First-principles data

Ge(110) with a full top-site H termination (one H per top Ge atom) after adsorbing 4.4 H per nm², 1.36 nm² cell by r2SCAN+rVV10 (remark: a rebuilt layer, which a real surface needn't reach; from a provisional projection) → mean H-Ge ICOHP (added H bonded to 1 Ge) -6.04 eV, mean H-Ge bond order ICOBI (added H bonded to 1 Ge) 0.94